DFT results

Calculations on interstitial molybdenum in α-Al2O3 in R-3c (charge +1, spin 1/2, about Ci symmetry, nucleus: Al with 6 O at 1.84 to 1.97 Å, 3.69 Å from the atom with the most spin, mean of 2 alike) with HSE06 (remark: the isotropic part lacks core polarization) yield an a_iso(²⁷Al) of 8.86 MHz and a ²⁷Al anisotropic hyperfine constant b (A∥ = a + 2b) of 0.82 MHz.